First-principles data

* GaMe3 adsorbed on α-quartz SiO2(10-10) with 7.6 vicinal silanols per nm², 0.76 intact molecules per nm²: r²SCAN+rVV10 (remark: this method missed its lab check) energy of adsorption, negative when adsorption is favorable -0.77 eV
* Ni(100) with adsorbed MoO2Cl2 and no other surface species or termination layer, 1.04 intact molecules per nm²: rev-vdW-DF2 (remark: the same calculation in r2SCAN+rVV10 missed its lab check; at best metastable, as a reacted form is lower in r2SCAN+rVV10) energy of adsorption, negative when adsorption is favorable -2.27 eV
* Rh(C2H4)2(acac) adsorbed on Rh(100), acac: acetylacetonate: optB88-vdW//rev-vdW-DF2 (remark: the same calculation in rev-vdW-DF2 missed its lab check) E_ad (negative = bound) -2.97 eV, energy of formation from Rh(s), CH4(g), H2O(g) and H2(g) 6.87 eV
* acetylacetone (enol) adsorbed on GaN(10-10), with one F on each top Ga and one H on each top N, 1.01 intact molecules per nm²: ωB97M-V//r²SCAN+rVV10 (remark: not checked against measurements) energy of adsorption, negative when adsorption is favorable -0.89 eV